DFT results

crystal  symmetry  experimental value  method  formation energy [eV/atom]
B2 ruthenium aluminide  -  formation enthalpy = -120 kJ/mol  PBE0  -0.84
BPt2  P6_3/mmc, no. 194  -  BEEF-vdW, with its ensemble's spread  -0.16
β-CdP2  P43212  -  PBE  -0.16
sillenite-type bismuth silicon oxide  -  -  rVV10  -1.52